{"formula": "tetragonal Fe2PdNi", "sg": "I4/mmm", "case": "(100) slab, thickness t = 7.2 Å", "xc": "EAM (force field)", "surface energy σ [J/m^2]": 1.7}
{"formula": "monoclinic PtCuZn3", "sg": "C2/c", "case": "(001) slab, thickness t = 6.5 Å", "xc": "DFT (PBEsol)", "surface energy σ [J/m^2]": 1.2}
{"formula": "YPd2Ge2", "sg": "I4/mmm", "case": "(100) surface, 8.4 Å film", "xc": "rev-vdW-DF2", "remark": "doubtful: it includes the strain energy of another functional's geometry", "surface energy σ [J/m^2]": 1.5}
{"formula": "hexagonal NaBC", "sg": "P6_3/mmc", "case": "(11-20) slab, thickness t = 4.2 Å", "xc": "HISS", "remark": "doubtful: it includes the strain energy of another functional's geometry", "surface energy σ [J/m^2]": 1.8}
{"formula": "tetragonal MgZn2Te3", "sg": "I-4m2", "case": "(100) slab, thickness t = 10.9 Å", "xc": "DFT (PBEsol)", "surface energy σ [J/m^2]": 0.3}
{"formula": "CrCoP", "sg": "Pnma", "case": "(010) surface, 3.5 Å film", "xc": "HSE12", "remark": "doubtful: it includes the strain energy of another functional's geometry", "surface energy σ [J/m^2]": 1.7}
{"formula": "MoCu", "sg": "P4/mmm", "case": "(110) surface, 3.6 Å film", "xc": "MS1", "surface energy σ [J/m^2]": 2.1}
{"formula": "Ta4Ru", "sg": "I4/m", "case": "(100) surface, 10.8 Å film", "xc": "mBEEF", "remark": "doubtful: it includes the strain energy of another functional's geometry", "surface energy σ [J/m^2]": 2.8}
{"formula": "cubic HfIrCoIn", "sg": "F-43m", "case": "(110) slab, thickness t = 4.5 Å", "xc": "HSEsol", "remark": "doubtful: it includes the strain energy of another functional's geometry", "surface energy σ [J/m^2]": 2.1}
{"formula": "RhAl3", "sg": "P63/mmc", "case": "(0001) surface, 15.5 Å film", "xc": "DFT (PBEsol)", "surface energy σ [J/m^2]": 1.6}
{"formula": "cubic Nb3Rh", "sg": "Fm-3m", "case": "(110) slab, thickness t = 6.8 Å", "xc": "BEEF-vdW", "remark": "doubtful: it includes the strain energy of another functional's geometry", "surface energy σ [J/m^2]": 2.4}
{"formula": "TiCo2P2", "sg": "P-3m1", "case": "(11-20) surface, 5.4 Å film", "xc": "PET-OMat-S (machine-learned potential)", "surface energy σ [J/m^2]": 1.8}
{"formula": "cubic IrPt3", "sg": "Pm-3m", "case": "(111) slab, thickness t = 13.5 Å", "xc": "DFT (PBEsol)", "surface energy σ [J/m^2]": 2.0}
{"formula": "rhombohedral Sc4Pd2NiZn", "sg": "R-3m", "case": "(11-20) slab, thickness t = 4.6 Å", "xc": "optPBE-vdW", "remark": "doubtful: it includes the strain energy of another functional's geometry", "surface energy σ [J/m^2]": 1.3}
{"formula": "Ta2Fe3Co", "sg": "P63/mmc", "case": "(10-10) surface, 8.1 Å film", "xc": "DFT (r2SCAN)", "surface energy σ [J/m^2]": 2.8}
{"formula": "orthorhombic V3SiC", "sg": "Pnma", "case": "(001) slab, thickness t = 5.6 Å", "xc": "DFT (r2SCAN)", "surface energy σ [J/m^2]": 2.9}
{"formula": "hexagonal La3Rh2In3", "sg": "P-62m", "case": "(10-10) slab, thickness t = 13.2 Å", "xc": "hybrid DFT (HSE06)", "remark": "doubtful: it includes the strain energy of another functional's geometry", "surface energy σ [J/m^2]": 1.0}
{"formula": "orthorhombic V2HfMoO8", "sg": "Cmm2", "case": "(010) slab, thickness t = 10.0 Å", "xc": "DFT (r2SCAN)", "remark": "doubtful: it includes the strain energy of another functional's geometry", "surface energy σ [J/m^2]": 0.7}
{"formula": "rhombohedral RhPtCu2", "sg": "R3m", "case": "(11-20) slab, thickness t = 4.0 Å", "xc": "SOGGA", "remark": "doubtful: it includes the strain energy of another functional's geometry", "surface energy σ [J/m^2]": 2.4}
{"formula": "rhombohedral MgZn4S3Te2", "sg": "R3m", "case": "(11-20) slab, thickness t = 8.0 Å", "xc": "OFR2", "remark": "doubtful: it includes the strain energy of another functional's geometry", "surface energy σ [J/m^2]": 0.2}
{"formula": "orthorhombic WRh5", "sg": "Amm2", "case": "(010) slab, thickness t = 4.1 Å", "xc": "hybrid DFT (HSE06)", "remark": "doubtful: it includes the strain energy of another functional's geometry", "surface energy σ [J/m^2]": 2.7}
{"formula": "WMoGe4", "sg": "P4/mmm", "case": "(110) surface, 9.3 Å film", "xc": "DFT (PBEsol)", "surface energy σ [J/m^2]": 1.9}
{"formula": "In2TeSe", "sg": "R-3m", "case": "(11-20) surface, 6.4 Å film", "xc": "hybrid DFT (HSE06)", "remark": "doubtful: it includes the strain energy of another functional's geometry", "surface energy σ [J/m^2]": 0.3}
{"formula": "hexagonal Y3IrNi2Al3", "sg": "P-62m", "case": "(10-10) slab, thickness t = 12.1 Å", "xc": "hybrid DFT (HSE06)", "remark": "doubtful: it includes the strain energy of another functional's geometry", "surface energy σ [J/m^2]": 1.5}